First-principles data

1. BiLiS [P21/m, no. 11]: rev-vdW-DF2 bulk elastic modulus 24 GPa
2. Al3CoTa2 [P63/mmc, no. 194]: mBEEF calculated bandgap energy 0.0 eV